1. sulphotsumoite (Bi3Te2S), dilute solid solution of magnesium: r²SCAN+rVV10 (remark: it replaces Bi) heat of solution at saturation 0.72 eV, change of volume -9.0 Å³ per solute atom
2. CoRu (Pmma), dilute Al solute: DFT (r2SCAN) (remark: it replaces Ru) heat of solution at saturation 0.32 eV, change of volume 0.0 Å³ per solute atom